* Au, (111) film, about 12 Å thick: WC DOS within ~0.2 eV of E$_{F}$ 0.312 states/eV per atom
* CdSnP2 (R3m): GGA-PBE DOS within ~0.2 eV of E$_{F}$ 0.143 states/eV per atom
* ordered Sn$_{0.375}$Ge$_{0.625}$ (No. 156), neutral Sn vacancy (V$_{\mathrm{Sn}}$) (next to 4 Sn), Sn-rich environment, 32 atoms per supercell: GGA-PBE defect formation energy 0.50 eV
* B$_{2}$PN (No. 123): MACE-MPA-0 (machine-learned potential) volume per atom 8.6 Å^3/atom
* In$_{2}$NP (No. 156), neutral N vacancy (V$_{\mathrm{N}}$), 36-atom host supercell: LDA DOS within ~0.4 eV of E$_{F}$ 0.171 states/eV per atom
* Fe$_{2}$Pt$_{3}$Ni$_{3}$ (No. 99), Cu substitutional on Ni (Cu$_{\mathrm{Ni}}$) (next to 4 Fe, 4 Ni and 4 Pt), dopant: Cu, 16.7%: GGA-PBE lattice constant a 3.818 Å, lattice parameter c 7.269 Å, ⟨d$_{NN}$⟩ (dopant site, 12-fold coordination) 2.630 Å, volumetric strain based on volume per atom 0.633 %
* InPb (C2/m), (010) surface, 13.7 Å film: WC DOS within ~0.2 eV of E$_{F}$ 0.527 states/eV per atom
* Ti$_{2}$GeO$_{6}$ (No. 21): GGA-PBEsol (remark: doubtful: the cell and its end members may not have kept one structure) mixing enthalpy with respect to P6222 TiO$_{2}$ and P6222 GeO$_{2}$ -19.22 meV per atom